Simulation summary

* N_O in amorphous In-Zn oxide (In:Zn = 2:1), at the oxygen position bound to indium at 2.11, 2.14 and 2.16 Å and to zinc at 2.39 Å before defect formation: DD-PBE0 (remark: a learned potential made the glass; not checked against measurements, and a related check on crystals missed; one site in one model) (+/-) transition level below the conduction band 0.31 eV, (+/-) transition level above the valence band 2.28 eV
* amorphous mixed oxide of indium, gallium and zinc in the atomic proportions 1:3:6, H atom (neighbours Ga at 1.59 Å (which has 3 O); nearest O at 2.54 and 2.71 Å) at interstitial H (charge -1; as H on metal; nearest metals Ga at 1.6 Å, Ga at 2.3 Å, Zn at 2.6 Å, Zn at 3.1 Å and Zn at 3.3 Å): LAK on r2SCAN geometries (remark: such values missed their lab check, which had only other elements; a learned potential made the glass; usually not the lowest form at this charge) ²H C_Q 0.078 MHz, asymmetry parameter η of the electric field gradient tensor 0.07
* palladium segregated at the Mo(001)∥TiN(001) coincidence interface, substitutional at the most loosely packed Mo site, 0.79 nm² per solute, 8:9 supercell matching, rotation 45°, in-plane strain in TiN of -0.7% and -0.7%: r2SCAN (remark: not checked against measurements; an idealized interface, with no sites tried inside the TiN) solute segregation energy, referenced to a substitutional site in bulk Mo (negative values favour segregation) -0.49 eV
* am-In2O3, O atom (neighbours In at 2.10 Å (which has 5 O), In at 2.21 Å (6 O), In at 2.21 Å (6 O); 2.48 Å from the defect) at an O vacancy (charge +2; the missing O was bonded to 3 In; nearest metals In at 2.5 Å, In at 2.7 Å, In at 2.8 Å, In at 2.9 Å and In at 3.6 Å): LAK with a full core hole on r2SCAN geometries (remark: such values missed their lab check; a learned potential made the glass) ΔE_onset (O K-edge XAS, relative to the same atom without the defect) -0.58 eV, O K-edge NEXAFS centroid shift referenced to the same atom without the defect -0.27 eV
* wurtzite GaN with Sr on 12.5% of the cation sites and Ge on 12.5% of the cation sites, stress-free, one quasi-random Ga36Sr6Ge6N48 cell, single domain: r2SCAN+rVV10 (remark: this method missed its lab check) d33 3.5 pm/V, d31 -1.7 pm/V, d15 -4.5 pm/V, d33,f (clamped film, along c) 2.42 pm/V
* W(CH3)Cl4 adsorbate on W(110): optB88-vdW//rev-vdW-DF2 (remark: the same calculation in rev-vdW-DF2 missed its lab check) reaction energy to form it from solid tungsten and gaseous CH4, HCl and H2 -5.12 eV
* am-InGaZnO4, O atom (bonded to 2 In and 1 Ga; 3.97 Å from the defect) at an O vacancy (charge 0; the missing O was bonded to 3 In and 1 Ga; nearest metals In at 1.9 Å, In at 2.0 Å, In at 2.5 Å, Ga at 2.5 Å and Ga at 2.9 Å): r2SCAN (remark: such values missed their lab check; a learned potential made the glass) C_Q(¹⁷O) 5.12 MHz, asymmetry parameter η of the electric field gradient tensor 0.60
* gaseous TiCpCl3⁺, doublet, cation of: trichloro(cyclopentadienyl)titanium: ωB97X-D3(BJ) lowest Hirshfeld spin population on a single Cl atom 0.03, maximum Hirshfeld atomic spin population for Cl 0.17
* an isolated pair of neutral Zr and Cd atoms, lowest electronic state found, classical scattering by the repulsive part of the potential, by centre-of-mass energy: scalar-relativistic CCSD(T) (remark: not checked against measurements) momentum-transfer cross section at 100 eV 5.07 Å², momentum-transfer cross section at 300 eV 3.18 Å², momentum-transfer cross section at 1000 eV 1.82 Å², momentum-transfer cross section at 3000 eV 0.970 Å²
* trigonal In3Pd2 (space group #164): r2SCAN + Boltzmann transport (remark: this method missed its lab check) phonon-limited electrical resistivity along a at 673 K 17.7 micro-ohm cm, electrical resistivity due to phonon scattering at 673 K, current along c 27.1 micro-ohm cm, phonon-limited electrical resistivity at 673 K, averaged over directions 20.0 micro-ohm cm
* Si(111), with one H on each top Si atom, ordered monolayer of the alkene C8H8 (Si-H* + R-CH=CH2 → Si-CH2CH2R*, R = phenyl), 3.13 molecules per nm², 2 per cell: rev-vdW-DF2 (remark: this kind of calculation missed its lab check) film thickness from the topmost atom of the uncoated substrate to the topmost atom of the monolayer, ignoring hydrogen 6.9 Å
* NCCN(a) → 2 CN(a) over Mo(321): r2SCAN+rVV10//rev-vdW-DF2 (remark: the same calculation in rev-vdW-DF2 missed its lab check) activation barrier relative to the adsorbed reactant 0.02 eV